{"compound": "clean NiAl(110)", "system": "surface Ni atom (bonded to 6 Al and 4 Ni, and to Si of the adsorbate; 0.1 Å below the adsorbate-free surface's top heavy atom) beside reacted SiHCl3 (split into Cl2HSi (on Ni) and Cl (on Al and Ni)), coverage = 1.08/nm2", "method": "r²SCAN on r²SCAN+rVV10 geometries", "remark": "other products may be lower", "Bader charge on Ni in the ground state [e]": -1.96, "final-state partial charge on Ni from Bader analysis, including the charge of the core hole [e]": -1.15}
{"compound": "bare NiSi(010), in the setting Pnma, whose b is the shortest axis", "system": "surface Ni atom (bonded to 4 Si, and to Cl and W of the adsorbate; 0.4 Å above the adsorbate-free surface's top heavy atom) beside reacted WCl6 (split into Cl4W (on Ni and Si) and 2 × Cl (on Si)), coverage 0.89 per nm²", "method": "r²SCAN on r²SCAN+rVV10 geometries", "remark": "the thin slab distorts; the surface is metastable, as it has a lower form; other products may be lower", "Bader charge on Ni in the ground state [e]": -0.25, "final-state partial charge on Ni from Bader analysis, including the charge of the core hole [e]": 0.08}